crystal	space group	method	result
Cu5AgO2	Cm	r²SCAN	Ag–neighbour distance averaged over the 2 closest atoms 2.629 Å; Cu–neighbour distance averaged over the 2 closest atoms 2.041 Å
RbAg2AuSe2	C2/m	HSE06	Ag–neighbour distance averaged over the 2 closest atoms 2.519 Å; Au–neighbour distance averaged over the 2 closest atoms 2.450 Å
AgCuCs4As2	C2/m	HSE06	Ag–neighbour distance averaged over the 2 closest atoms 2.540 Å; Cu–neighbour distance averaged over the 2 closest atoms 2.356 Å
Ag3NaTe4O14	C2/m	r²SCAN	Ag–neighbour distance averaged over the 2 closest atoms 2.420 Å; Na–neighbour distance averaged over the 2 closest atoms 2.298 Å